Calculated properties

Calculations on a missing carbon atom (v_C) in C20H4F10O6 (P21/c, #14) (Wyckoff position 4e at (0.33, 0.7, 0.42)) with DD-RSH-CAM yield a transition level above valence band (0/-1) of 5.08 eV and a transition level below conduction band (0/-1) of 1.88 eV.
Calculations on aluminum incorporated on the magnesium sublattice (Al_Mg) in magnesium tin nitride MgSnN2 (Pna21, #33) with r2SCAN with HSE06 band edges yield a transition level above valence band (+1/0) of 2.24 eV and a transition level below conduction band (+1/0) of 0.03 eV.
With HSE06, we obtain for interstitial germanium (Ge_i) in GeHfO4 (I41/a, #88) (remark: further charges may be stable) a transition level above valence band (+4/+2) of 3.53 eV, a transition level below conduction band (+4/+2) of 2.71 eV, a transition level above valence band (+2/0) of 4.04 eV, a transition level below conduction band (+2/0) of 2.20 eV, a transition level above valence band (0/-2) of 4.51 eV and a transition level below conduction band (0/-2) of 1.73 eV.
Calculations on nitrogen incorporated on the oxygen sublattice neighboring gallium incorporated on the zirconium sublattice (N_O–Ga_Zr) in m-O2Zr with PBE0 (remark: Ga_Zr–N_O(+6) may not be converged) yield a transition level above valence band (+6/+4) of 0.78 eV.
With r2SCAN+rVV10 with HSE06 band edges, we obtain for a missing silver atom (v_Ag) in AgIn2SbTe2 (Cmc21, #36) a transition level above valence band (0/-1) of 0.07 eV and a transition level below conduction band (0/-1) of 0.40 eV.
Calculations on S vacancy in NdEr3S6 (P21/m) (site 2e at 0.48 0.25 0.11) with DD-RSH-CAM (remark: further charges may be stable; 4f levels left out) yield a transition level above valence band (+2/+1) of 1.95 eV, a transition level below conduction band (+2/+1) of 0.16 eV, a transition level above valence band (+1/0) of 2.07 eV and a transition level below conduction band (+1/0) of 0.04 eV.
Calculations on a magnesium antisite on the germanium site (Mg_Ge) in GeMgN2 (I-42d, #122) with HSE06 (remark: further charges may be stable) yield a transition level above valence band (-1/-2) of 1.56 eV and a transition level below conduction band (-1/-2) of 2.40 eV.
Calculations on interstitial oxygen (O_i) in perovskite LaO3Sc with r2SCAN with HSE06 band edges yield a transition level above valence band (+1/0) of 0.79 eV, a transition level below conduction band (+1/0) of 5.06 eV, a transition level above valence band (0/-2) of 2.44 eV and a transition level below conduction band (0/-2) of 3.41 eV.
With HSE06, we obtain for fluorine at an interstitial site neighboring lutetium incorporated on the hafnium sublattice (F_i–Lu_Hf) in monoclinic HfO2 (remark: Lu_Hf–F_i(0) can rearrange into a lower defect; the host may rearrange around Lu_Hf–F_i(0); the host may rearrange around Lu_Hf–F_i(-1); Lu_Hf–F_i can rearrange into a lower defect) a transition level above valence band (0/-1) of 0.85 eV and a transition level below conduction band (0/-1) of 4.84 eV.
Calculations on interstitial copper (Cu_i) in alpha-BaCu2Se2 with r2SCAN with HSE06 band edges yield a transition level above valence band (+1/0) of 1.58 eV and a transition level below conduction band (+1/0) of 0.11 eV.
Calculations on W on Nb's site in scheelite LuNbO4 (I41/a) with HSE06 (remark: further charges may be stable) yield a transition level above valence band (+1/0) of 3.90 eV and a transition level below conduction band (+1/0) of 1.45 eV.
With PBE0, we obtain for C on N's site next to Zn on Al's site in wurtzite AlN (P63mc) (remark: C_N–Zn_Al(+4) can rearrange into a lower defect; C_N–Zn_Al(+4) may not be converged; C_N–Zn_Al(+3) has rearranged away from the named sites) a transition level above valence band (+4/+3) of 1.23 eV.